Formula & Case & Functional & Remark & Result \\
\hline
amorphous HfO2 surface with an OH density of 6.7 nm⁻² & reaction O-H* + Hf(NMe2)4 → O-Hf(NMe2)3* + HNMe2 (Hf(NMe2)4 = tetrakis(dimethylamido)hafnium) at a full inhibitor layer of trichloro(propyl)silane (bound by Si(nPr)Cl3 + H* → SiC3H7Cl2* + HCl; 2.5 per nm²), surface cell area 1.19 nm² & ωB97M-V//r2SCAN+rVV10 & not checked against measurements; a surface atom is drawn up, over an unknown barrier; one patch of a glass that a learned potential made; other bonds change too & E(adsorbed products) − E(separated reactants) -1.22 eV \\
the reaction MoO(NH)(OH)* → MoO(NH)* + OH* on Mo/N-terminated β-Mo2N(001) & - & RPBE//rev-vdW-DF2 & this method puts whole depositions too far uphill & reaction energy with each species adsorbed separately -0.01 eV \\
cyclo[CCH(O)CH2CHCHCH]* → cyclo[CCH(O)CHCHCHCH]* + H* on Ru(10-11) & - & rev-vdW-DF2 & not checked against measurements & reaction energy with each species adsorbed separately -0.48 eV \\
scission of surface-bound CHOH into surface-bound CH and OH on Rh(211) & - & optB88-vdW//rev-vdW-DF2 & not checked against measurements & reaction energy with each species adsorbed separately -0.72 eV \\
silicon (100) surface in the 2×1 reconstruction with one chlorine atom at each end of every dimer & etch step (*Si)2(*SiCl)Si• + COF2(g) → (*Si)2(*SiCl)SiF + COF(g) (the dangling bond taking F from COF2), cell area 1.18 nm² & HSE06-D3(BJ)//r2SCAN+rVV10 with a CCSD(T) cluster correction & not checked against measurements & E_rxn (non-interacting products minus non-interacting reactants) -0.52 eV; ΔE (separated reactants → adsorbed products) -0.67 eV; desorption energy of the gas-phase product 0.15 eV \\
splitting of adsorbed Ta(NH)Br3 into adsorbed Ta(NH)Br2 and one bromine adatom on the nitrogen-terminated (10-11) plane of epsilon-phase TaN & - & RPBE//rev-vdW-DF2 & this method puts whole depositions too far uphill & reaction energy with each species adsorbed separately -1.34 eV \\
*CHC → *C2 + *H over Mo(110) & - & RPBE//rev-vdW-DF2 & not checked against measurements & reaction energy with each species adsorbed separately -0.10 eV \\
CH2NH* dissociation into CH2N* and H* on the Si-terminated C49-TiSi2(021) surface (a < c < b) & - & rev-vdW-DF2 & not checked against measurements; the surface itself rearranges & reaction energy with each species adsorbed separately -0.29 eV \\
the reaction cyclo[CCHCHCHCH]* → cyclo[CCCHCHCH]* + H* on Al/Co-terminated CoAl(110) & - & RPBE//rev-vdW-DF2 & not checked against measurements & reaction energy with each species adsorbed separately -0.54 eV \\
clean (100)-oriented TiN surface & reaction HfCl4 → HfCl3* + Cl* at a full inhibitor layer of acetylacetone (enol) (bound by Hacac → C5H7O2* + ½ H2; 3.4 per nm²), less one molecule per cell,, surface cell area 1.78 nm² & optB88-vdW//r2SCAN+rVV10 & not checked against measurements & E(adsorbed products) − E(separated reactants) -2.61 eV \\
bare W(110) & reaction MoCl5 → MoCl4* + Cl* at a full inhibitor layer of C6H6 (bound by C6H6 → C6H5* + ½ H2; 2.7 per nm²), less one molecule per cell,, 1.48 nm² cell & optB88-vdW//r2SCAN+rVV10 & not checked against measurements & E(adsorbed products) − E(separated reactants) -5.44 eV \\
p-OSG (SiCOH) with 2 CH3 per 3 Si (cell composition Si27C18O45H54) & reaction Si-CH3 + HCl → Si-Cl + CH4 of one molecule with one Si-CH3 bond, at one 1.84 Å bond picked for a low transition state, with the attacked Si bonded to O at 1.61, O at 1.63, O at 1.63 and C at 1.84 Å, and the leaving C to 3 H and 1 Si at angles of 111°, 111° and 112° to the bond & PBE0-D3(BJ) on r2SCAN+rVV10 geometries & the same calculation in r2SCAN+rVV10 missed its lab check on reaction energies; the glass is a bond-switching model & ΔE_rxn (vs. free molecule + empty glass, by-product removed to the gas phase, negative = favourable) -1.03 eV \\
methylated amorphous SiO2 (a model of SiOCH), with 2.8 Si-CH3 and 1.4 OH per nm² & reaction [C8H18O3P]* + Ru(tmm)(CO)3 → [C8H18O3P]Ru(tmm)(CO)2* + CO (Ru(tmm)(CO)3 = tricarbonyl(trimethylenemethane)ruthenium) at a full inhibitor layer of octylphosphonic acid (bound by OctPO3H2 + OH* → PC8H18O3* + H2O; 0.7 per nm²), 1.45 nm² cell & HSE06-D3(BJ)//r2SCAN+rVV10 & not checked against measurements; one patch of a glass that a learned potential made; the separated products may be too high; the slab may have a lower form & reaction energy to the fully separated products, referenced to the separated reactants 1.14 eV \\
the reaction CF2CCHCCF* → CCCHCCF2* + F* on Al-terminated θ-CuAl2(001) & - & r2SCAN+rVV10//rev-vdW-DF2 & not checked against measurements & reaction energy with each species adsorbed separately -2.16 eV \\
AlBrI(ads) → AlBr(ads) + I(ads) on Al-terminated Al3Ti(110) & - & optB88-vdW//rev-vdW-DF2 & this method puts whole depositions too far uphill & reaction energy with each species adsorbed separately 0.27 eV \\
amorphous MoO3 with 4.1 OH per nm² (a model of molybdenum's native oxide), carrying the product of O-H* + MoO2Cl2 → O-MoO2Cl* + HCl & reaction MoO2Cl* + H2 → MoHO2* + HCl, 1.46 nm² cell & rev-vdW-DF2//r2SCAN+rVV10 & not checked against measurements; one patch of a glass that a learned potential made; the precursor's own reaction is doubtful & E(adsorbed products) − E(separated reactants) 0.95 eV; reaction energy to the fully separated products, referenced to the separated reactants 1.23 eV; reaction energy including product desorption, relative to the separated reactants, with the surface annealed 1.09 eV; product desorption energy 0.27 eV \\